DFT results

HISS run on oxygen vacancy with 2 incorporated fluorine atoms near the interface of monoclinic HfO2(001) on amorphous SiO2, m-HfO2 side of interface 1, defect-interface separation 0.7 Å (remark: one site in one model; not checked against measurements) finished: total energy gain from adding 2 free F atoms, charge state +1 throughout = 8.99 eV, total energy gain from adding 2 free F atoms, charge state 0 throughout = 12.34 eV, binding energy (positive if bound) relative to 2 free F atoms (Fermi level at mid-gap of monoclinic HfO2) = 9.24 eV, binding energy (positive if bound) relative to 2 free F atoms (Fermi level at the CBM of monoclinic HfO2) = 12.34 eV
HISS run on V_O–2F complex near the a-Al2O3/β-Ga2O3(-201) interface, 0.7 angstroms inside the Al2O3 (amorphous) from interface 2 (remark: one site in one model; a lower structure may be missing; includes a wider rearrangement of the stack; not checked against measurements) finished: binding energy (positive if bound) relative to 2 free F atoms (Fermi level at the VBM of β-Ga2O3) = 3.95 eV, binding energy (positive if bound) relative to 2 free F atoms (Fermi level at mid-gap of β-Ga2O3) = 7.83 eV
HISS run on normal As-As bond with 2 extra F atoms near the Al2O3/GaAs(001) interface with As termination, 1.0 Å deep in GaAs, interface 1, top As-terminated GaAs(001)/Al2O3 interface (remark: one site in one model; the passivant doesn't stay bonded at the defect; the defect moves or rebonds away from this site; not checked against measurements) finished: total energy gain from adding 2 free F atoms, charge state -1 throughout = 9.76 eV, Eb relative to 2 isolated F atoms (Eb > 0 if bound), EF at the valence band maximum of GaAs = 9.80 eV, E_bind (positive = bound) referenced to 2 F atoms in vacuum, EF = (E_VBM + E_CBM)/2 of GaAs = 11.42 eV, binding energy of 2 F atoms with respect to free atoms, positive for bound, Fermi level at the GaAs conduction-band edge = 13.03 eV